Simulation summary

H interstitial near the amorphous HfO2/amorphous InGaZn4O7 interface, on the a-InGaZn4O7 side, 3.4 Å from interface 1, bonds: 1 O at charge +1, 2 Zn at charge -1 by HISS (remark: one site in one model; one charge is only metastable; the glass itself may hold the carrier; the same calculation in HSE06 missed its lab check) -> thermodynamic transition level ε(+1/-1) relative to the valence band maximum of amorphous InGaZn4O7 4.02 eV